1. C14H6S4 in C2/c: r2SCAN+rVV10 shifted to the HSE06 gap long-wavelength refractive index 2.13, high-frequency relative permittivity 4.53, index of refraction n for 589 nm light 2.31, Δn (long-wavelength limit) 0.250, refractive-index anisotropy at 589 nm 0.305, ν$_{d}$ 5.9
2. Pr$_{3}$Si$_{2}$S$_{8}$I in C2/c, No. 15: r2SCAN shifted to the HSE06 gap long-wavelength refractive index 2.41, high-frequency relative permittivity 5.79, index of refraction n for 589 nm light 2.52, Δn (long-wavelength limit) 0.017, refractive-index anisotropy at 589 nm 0.022, ν$_{d}$ 16
3. Ag2CdSiTe3S in Cm: r2SCAN+rVV10 shifted to the HSE06 gap long-wavelength refractive index 2.84, high-frequency relative permittivity 8.05, index of refraction n for 589 nm light 3.22, Δn (long-wavelength limit) 0.136, refractive-index anisotropy at 589 nm 0.249, direct absorption edge (α = 1 μm⁻¹) 1.45 eV
4. RbHoO$_{2}$ in R$\bar{3}$m, No. 166: r2SCAN shifted to the HSE06 gap long-wavelength refractive index 1.83, high-frequency relative permittivity 3.34, index of refraction n for 589 nm light 1.85, Δn (long-wavelength limit) 0.060, refractive-index anisotropy at 589 nm 0.063, ν$_{d}$ 43